compound & symmetry & system & functional & remark & result \\
\hline
low-density amorphous InGaZnO$_{4}$ (5.53 g/cm³) & - & 12 non-hydroxyl O atoms (those within 4 Å of the defect) at interstitial H (charge -1; as a hydroxyl; nearest metals Ga at 2.3 Å, Zn at 2.6 Å, In at 2.8 Å, In at 2.8 Å and Zn at 2.9 Å) & r2SCAN meta-GGA & not checked against measurements; a learned potential made the glass; it may ionize in a larger cell; metals trap two of the electrons, and in HSE06 such forms are almost never as stable as charge +1; includes a lasting rearrangement of the glass; without the cell's charged background, about 0.2 eV higher per unit of positive charge & average O 1s XPS binding-energy shift (initial-state approximation, referenced to the same atoms without the defect) -0.06 eV \\
amorphous SiO2 with 4.1 OH per nm² & - & reaction [C6H4N3]* + Ru(EtCp)2 → EtCp* + [C6H4N3]Ru(EtCp) (Ru(EtCp)2 = bis(ethylcyclopentadienyl)ruthenium) at a full inhibitor layer of benzotriazole (bound by benzotriazole + OH* → C6H4N3* + H2O; 2.1 per nm²), less one molecule per cell,, 1.45 nm² cell, gas at 10 Pa & transition-state theory on optB88-vdW//r²SCAN+rVV10 & not checked against measurements; from a constrained structure, not a true saddle; one patch of a glass that a learned potential made; the reference layer relaxed to a lower form; the separated products may be too high; the slab has a lower form; with estimated vibrations & log10(r$_{net}$ / s⁻¹) per site at 150 °C, competing reactions neglected -27.0; log10(r$_{net}$ / s⁻¹) per site at 250 °C, competing reactions neglected -21.2; log10(r$_{net}$ / s⁻¹) per site at 350 °C, competing reactions neglected -17.3 \\
hafnium dioxide (HfO$_{2}$) & Pca2$_{1}$ & V$_\text{Hf}$-V$_\text{O}$, charge -3, spin 1/2, on the O site with 3 Hf at a mean 2.10 Å, about C1 symmetry, nucleus: Hf with 7 O at 2.04 to 2.27 Å, 3.52 Å from the atom with the most spin & PBEsol on HSE06 geometries & hardly checked against measurements for such a metal; the electron may be partly the host's own; the orbital term is left out, and may be large; the isotropic part lacks core polarization & Hf-177 isotropic HFCC 31.5 MHz; dipolar ¹⁷⁷Hf hyperfine coupling constant T (A∥ = a$_{iso}$ + 2T) 0.69 MHz \\
Si–O scission in SiO$_{2}$ by F⁻(aq) with NH$_{4}$⁺(aq) (cluster model: Si(OSiH$_{3}$)$_{2}$(OH)-OSiH$_{3}$) & - & microsolvated by 3 additional H2O, c(preassociated etchant) = 1 mol/L, associative path & r²SCAN-D4/SMD//B3LYP-D4 & this method missed its lab check & Gibbs free energy of activation ΔG‡ at 25 °C for the greatest climb from the reactants or any previously reached minimum 63.7 kJ/mol; common logarithm of the transition-state theory (TST) rate per bond per second with 1 molar pre-associated etchant at 25 °C 1.6 \\
cluster of 4 Sn atoms on adsorbate-free Si(100) in the p(2×2) buckled-dimer reconstruction & - & most stable configuration found, no reaction with the surface & HSE06+D3(BJ)//r²SCAN+rVV10 & the same calculation in r2SCAN+rVV10 missed its lab check; the program warned about an electronic state; the flat form isn't level & E$_{bind}$ per atom, free-atom reference (positive = stable) 3.82 eV; fragmentation energy into adsorbed clusters of 2 and 2 atoms 0.35 eV \\
dissociation of adsorbed CH$_{3}$OH into CH$_{3}$O* and H* on Al-terminated RuAl(100) & - & - & optB88-vdW//rev-vdW-DF2 & not checked against measurements & energy of reaction with all species adsorbed separately -1.09 eV \\
reaction Al(hfac)(CH3)2* → Al(hfac)(CH3)* + CH3* on Cu(111) & - & hfac: hexafluoroacetylacetonate & r²SCAN+rVV10//rev-vdW-DF2 & the same calculation in rev-vdW-DF2 missed its lab check & transition-state energy relative to the adsorbed reactant 0.15 eV; transition-state energy referenced to the vapor-phase reactant -0.68 eV \\
clean C54-TiSi$_{2}$(001) & - & MoCl5 adsorbed on a full inhibitor layer of aniline (bound by aniline → C6H6N* + H*; 4.5 per nm²), lateral cell area 1.57 nm², under 10 Pa of gas & transition-state theory on optB88-vdW//r²SCAN+rVV10 & not checked against measurements; the adsorbed precursor is ionized, so this holds only at about one per cell; the slab has a lower form; with estimated vibrations & log10 of the equilibrium site occupancy (fraction of sites) by the intact molecule at 400 °C, neglecting reactions -6.6 \\
gas-phase reaction e + Ir(O$_{2}$CH) → Ir⁺ + O$_{2}$CH + 2e & - & - & B2GP-PLYP-D3(BJ)//ωB97X-D3(BJ) & not checked against measurements; a ground state's spin is unsure & thermochemical threshold at 0 K 12.08 eV \\
amorphous InGaZnO_x (In/Ga/Zn molar ratio 3/1/1) & - & O atom (bonded to 3 In; to 4 In without the defect; 3.96 Å from the defect) at interstitial H (charge -1; as a hydroxyl; nearest metals Ga at 2.3 Å, In at 2.5 Å, In at 2.5 Å, In at 2.8 Å and Ga at 2.9 Å) & r2SCAN meta-GGA & not checked against measurements; a learned potential made the glass; it may ionize in a larger cell; metals trap two of the electrons, and in HSE06 such forms are almost never as stable as charge +1; includes a lasting rearrangement of the glass; without the cell's charged background, about 0.2 eV higher per unit of positive charge; with the core hole its sign may differ & initial-state ΔBE(O 1s) vs. the O mean in the defect-free film -0.48 eV; initial-state O 1s core-level shift (CLS) from the same atom's binding energy in the pristine structure -0.12 eV \\
atomic F adsorbed on a free monolayer of MoS2, with one top S in 16 missing & - & 0.72/nm² coverage & HSE06-D3//r²SCAN+rVV10 & not checked against measurements & adsorption energy, negative when adsorption is favourable -4.29 eV; adsorption energy per half F$_{2}$ molecule consumed, free F$_{2}$ as reference -3.52 eV \\
amorphous oxide of Ga and Zn in the atomic ratio 5:1 & - & Ga atom (neighbours O at 1.84, 1.86 and 1.97 Å; nearest metal Zn at 3.02 Å; 1.81 Å from the defect) with the most spin in its sphere at an O vacancy (charge +1; the missing O was bonded to 2 Ga and 1 Zn; nearest metals Ga at 1.8 Å, Zn at 2.0 Å, Ga at 2.7 Å, Ga at 3.2 Å and Ga at 3.7 Å) & r2SCAN meta-GGA & not checked against measurements; a learned potential made the glass; this method's Ga and In couplings were 30 to 70% too small in two measured radicals; the isotropic part lacks core polarization; this form is never the stable one in HSE06 & isotropic hyperfine parameter for ⁶⁹Ga 2603 MHz; smallest-magnitude ⁶⁹Ga A-tensor principal value 2535 MHz; ⁶⁹Ga hyperfine principal value (intermediate in magnitude) 2538 MHz; largest-magnitude principal component of the gallium-69 hyperfine interaction 2737 MHz \\
dissociation of adsorbed AlH$_{2}$F into AlH$_{2}$* and F* on Al-terminated Al$_{3}$Ti(110) & - & - & harmonic transition-state theory on rev-vdW-DF2 & this method missed its lab check on barriers & decadic logarithm of the forward rate coefficient in s⁻¹ at 200 °C 7.2; decadic logarithm of the forward rate coefficient in s⁻¹ at 300 °C 8.3; decadic logarithm of the forward rate coefficient in s⁻¹ at 400 °C 9.0; 300 °C reverse rate constant per site at unit coverages, log10(k/s⁻¹) 11.5; log10 of the reactive sticking coefficient at 300 °C 0.0 \\
an isolated pair of neutral Co and Ge atoms & - & lowest electronic state found, relative to the separate atoms & scalar-relativistic LDA & not checked against measurements & interaction energy at a separation of 2 Å -4.153 eV \\
elementary step CHNH* → HCN* + H* at the Ni/Si-terminated (111) surface of NiSi & - & - & RPBE//rev-vdW-DF2 & not checked against measurements & energy of reaction with all species adsorbed separately -0.20 eV \\
wurtzite GaN with Ca on 8.33% of the cation sites and Ti on 8.33% of the cation sites & - & stress-free, one quasi-random Ga40Ca4Ti4N48 cell & r²SCAN+rVV10 & - & cell volume per cation 23.63 Å3; ratio of the c to the a lattice parameter 1.607; mean u parameter 0.3804 \\